ordered Zr0.5Ti0.5Se1.5S1.5 (Pm) was studied in optB88-vdW, where its hole mass (harmonic mean over directions) equals 0.532 m_e and its energy of mixing from ZrTiS6 and ZrTiSe6 in the Pm structure equals 13.72 meV/atom.

Within GGA-PBEsol, PbB2ZrS6 (R-3) is found to have a hole mass (harmonic mean over directions) of 0.582 m_e, a shear modulus (Hill average) of 20.92 GPa, a Young's modulus (Hill average) of 55.94 GPa, an elastic constant C11 of 113.3 GPa, an elastic constant C12 of 52.41 GPa and an elastic constant C13 of 44.91 GPa.

Within TASK, magnesium gold aluminum telluride (Mg2AuAlTe4) (I-42m) is found to have a hole mass (harmonic mean over directions) of 0.634 m_e.

Within BEEF-vdW, Ba2Ag5LaSe5S (Cm) is found to have a hole mass (harmonic mean over directions) of 0.663 m_e.

Within r²SCAN+D3(BJ), RbCd2BO3Cl2 (R32) is found to have a hole mass (harmonic mean over directions) of 2.177 m_e and a highest zone-centre vibration of the computed cell of 1250 cm⁻¹.

Within BEEF-vdW, ordered Rb0.5Na0.5MgP (P4mm) (remark: doubtful) is found to have a hole mass (harmonic mean over directions) of 0.767 m_e.

InB3N4 (Pm) was studied in r²SCAN, where its hole mass (harmonic mean over directions) equals 0.359 m_e.

Within optB88-vdW, potassium niobium oxide (K3NbO4) (I4/mmm) (remark: doubtful) is found to have a hole mass (harmonic mean over directions) of 0.635 m_e.

LiNbRhIn (F-43m) was studied in r²SCAN, where its hole mass (harmonic mean over directions) equals 0.299 m_e.

Cd2Hg3STe4 (Cm) was studied in mBJ, where its hole mass (harmonic mean over directions) equals 0.162 m_e.

Within r²SCAN, RbBiSeTe (R3m) (remark: doubtful) is found to have a hole mass (harmonic mean over directions) of 1.367 m_e.

Lu3ScN2O3 (Cm) was studied in GGA-PBEsol, where its hole mass (harmonic mean over directions) equals 2.490 m_e, its shear modulus (Hill average) equals 64.07 GPa, its Young's modulus (Hill average) equals 165.9 GPa, its highest zone-centre vibration of the computed cell equals 715.2 cm⁻¹, its energy of mixing from Lu4N2O3 and Sc4N2O3 in the C2/m structure equals 4.184 meV/atom and its Poisson's ratio (Hill average) equals 0.294.